Simulation summary

At the PET-MAD-S 1.6 (machine-learned potential) level, a (11-20)-oriented lithium indium ditelluride surface [P3m1] (t_film = 6.8 Å) shows a surface energy γ of 0.27 J/m².
According to DFT (PBE), the (110) surface of VCoSi [F-43m] (11.5 Å film) has a surface energy γ of 2.69 J/m².
According to PBE+D3(BJ), the (010) surface of MgSiSb2 [Pna21] (4.5 Å film) has a surface energy γ of 0.57 J/m².
According to DFT (PBE), a (10-10)-oriented SrAs surface [P-62m] (t_film = 7.1 Å) (remark: doubtful: it includes the strain energy of another functional's geometry) has a surface energy γ of 0.92 J/m².
At the MS2 level, a (0 1 0)-oriented tin(II) sulfide surface [Pnma] (t_film = 8.0 Å) (remark: doubtful: it includes the strain energy of another functional's geometry) shows a surface energy γ of 0.39 J/m².
According to DFT (PBE), the (100) surface of LiTiO2 [I41/amd] (4.1 Å film) has a surface energy γ of 0.82 J/m².
At the MACE-MPA-0 (machine-learned potential) level, a (11-20)-oriented gallia surface [R-3] (t_film = 10.2 Å) shows a surface energy γ of 0.87 J/m².
At the DFT (PBE) level, a (11-20)-oriented wurtzite cadmium(II) selenide surface (t_film = 8.6 Å) (remark: doubtful: it includes the strain energy of another functional's geometry) shows a surface energy γ of 0.23 J/m².
At the DFT (PBE) level, a (1 0 0)-oriented TiW4 surface [C2/m] (t_film = 12.9 Å) shows a surface energy γ of 3.38 J/m².
According to DFT-LDA, a (10-10)-oriented hcp ruthenium metal surface [P63/mmc] (t_film = 11.6 Å) has a surface energy γ of 3.56 J/m².
According to DFT (PBE), the (100) surface of Co3Al8 [C2/m] (4.0 Å film) (remark: doubtful: it includes the strain energy of another functional's geometry) has a surface energy γ of 1.60 J/m².
According to DFT (PBE), a (1 0 0)-oriented Th2S3-type titanium sesquioxide surface (t_film = 11.8 Å) has a surface energy γ of 1.19 J/m².